Calculated properties

C8H4Sb2 in #14 by r2SCAN+D3(BJ) => ΔE_f 0.5 eV per atom
HfNb3Mo2Ge4 in #38 by r²SCAN => ΔE_f -0.4 eV per atom
Ba2IrInO6 in C2/m by MACE-MPA-0 (machine-learned potential) => ΔE_f -1.9 eV per atom
K7Au5Sb4O16 in #3 by HSE06 (remark: doubtful: it includes the strain energy of another functional's geometry) => ΔE_f -1.1 eV per atom
Ag2Cu3 in #139 by PBEsol => ΔE_f 0.1 eV per atom
Ti4FeRh in #123 by LAK (remark: doubtful: it includes the strain energy of another functional's geometry) => ΔE_f -0.3 eV per atom
Ni5Mn2Sb in #139 by SevenNet-0 (machine-learned potential) (remark: doubtful: it relaxed to a cell whose proportions differ from the given one's by over 8%) => ΔE_f -0.1 eV per atom
Pb5SnS5Te in P3m1 by HSE06 (remark: doubtful: it includes the strain energy of another functional's geometry) => ΔE_f -0.4 eV per atom
Fr3CuAg2Bi2 in P-1, P-1 order with 33% unlike pairs by PBEsol => ΔE_f -0.1 eV per atom
TlSe-type InGaSe2, relaxed from I4/mcm by HSE06 (remark: doubtful: it includes the strain energy of another functional's geometry) => ΔE_f -0.6 eV per atom
Ta4C5 in #87 by RPA@r2SCAN => ΔE_f -0.2 eV per atom
Sn2PbCdS4 in #65 by PBEsol => ΔE_f -0.5 eV per atom
SrNi2O3 in #65 by BEEF-vdW => ΔE_f -1.5 eV per atom
SrMgS2 in Pmmn by HSE06 => ΔE_f -1.9 eV per atom
Co2NiAl3 in P4/mmm by TM (remark: doubtful: it includes the strain energy of another functional's geometry) => ΔE_f -0.6 eV per atom
C5H3Cl2N in Fmm2 by PET-MAD-S 1.6+D3(BJ) (machine-learned potential) => ΔE_f -0.1 eV per atom
Hf2PtSi2 in #12 by HSE06 => ΔE_f -1.1 eV per atom
LaYZn2Ga2 in #164 by r²SCAN => ΔE_f -0.7 eV per atom
ZnAlPSe in #160 by r²SCAN => ΔE_f -0.8 eV per atom
Ga3N2Sb in #146 by PBEsol => ΔE_f 0.0 eV per atom
Fe3In2Si4 in #63 by PET-OMat-S (machine-learned potential) => ΔE_f -0.1 eV per atom
Mg5TeSe4 in #71 by MACE-MPA-0 (machine-learned potential) => ΔE_f -1.1 eV per atom
Ba2HgMoO6 in #225 by PBEsol => ΔE_f -2.1 eV per atom
Ni2AuSn2 in #156 by HSE06 (remark: doubtful: it includes the strain energy of another functional's geometry) => ΔE_f -0.2 eV per atom
Ta3TiCr2Pt2 in #107 by LDA (remark: doubtful: it includes the strain energy of another functional's geometry) => ΔE_f -0.3 eV per atom
SnGe2Se3 in #11 by MACE-MPA-0 (machine-learned potential) (remark: doubtful: it includes the strain energy of another functional's geometry) => ΔE_f -0.3 eV per atom
Co2RuNiCu3 in Amm2 by MACE-MPA-0 (machine-learned potential) => ΔE_f 0.1 eV per atom
Au2CuPd7Sn2 in #8 by HSE06 (remark: doubtful: it includes the strain energy of another functional's geometry) => ΔE_f -0.4 eV per atom
Ga2In2As3Sb in #156 by rSCAN => ΔE_f -0.3 eV per atom
Ti4Zr4CN in #12 by PBEsol => ΔE_f -0.6 eV per atom
MgAl2Se4 in #46, ordered variant in Ima2 by LDA (remark: doubtful: it includes the strain energy of another functional's geometry) => ΔE_f -0.9 eV per atom
NbCl5 in #194 by r²SCAN (remark: doubtful: it includes the strain energy of another functional's geometry) => ΔE_f -1.5 eV per atom; vs lab value: NbCl5 (C2/m): formation enthalpy -798 kJ/mol